InGaZnO4 in P2/m, Tc on Ga's site, Ga and Zn ordered in rows, charge +1, spin 3/2, about Cs symmetry; HSE; net spin on all the Ga atoms 0.04 electrons; net spin on all the In atoms 0.01 electrons; net spin on all the O atoms 0.60 electrons; net spin on all the Tc atoms 2.33 electrons; net spin on all the Zn atoms 0.02 electrons
c-indium oxide, (N_O + Ga_In) complex, q = +2, S = 1/2, 6-fold coordinated In site with a mean O–In distance of 2.19 Å, approximate C1 symmetry; HSE; net spin on all the Ga atoms 0.00 electrons; net spin on all the In atoms 0.02 electrons; net spin on all the N atoms 0.71 electrons; net spin on all the O atoms 0.27 electrons
gallium phosphide, Ti_Ga defect, net charge -1, total spin 1, approximate point group Td; DD-PBE0 on HSE06 geometries; net spin on all the Ga atoms 0.22 electrons; net spin on all the P atoms 0.25 electrons; net spin on all the Ti atoms 1.53 electrons
wurtzite GaN in P63mc, Li on Ga's site next to Sc on Ga's site, charge -1, spin 1/2, about C1 symmetry; PBEsol on HSE06 geometries; net spin on all the Ga atoms 0.00 electrons; net spin on all the Li atoms 0.02 electrons; net spin on all the N atoms 0.97 electrons; net spin on all the Sc atoms 0.01 electrons
beta-Ga2O3 in C2/m, N on O's site next to Sn on Ga's site, charge +1, spin 1/2, on the Ga site with 6 O at a mean 2.00 Å and the O site with 3 Ga at a mean 1.87 Å, about Cs symmetry; HSE; net spin on all the Ga atoms -0.01 electrons; net spin on all the N atoms 0.88 electrons; net spin on all the O atoms 0.13 electrons; net spin on all the Sn atoms 0.00 electrons
baddeleyite (zirconia), (La_Zr + Ga_Zr) complex, charge state -1, total spin 1/2, approximate point group C1; HSE (remark: this charge is never the stable one); net spin on all the Ga atoms -0.01 electrons; net spin on all the La atoms 0.01 electrons; net spin on all the O atoms 1.02 electrons; net spin on all the Zr atoms -0.03 electrons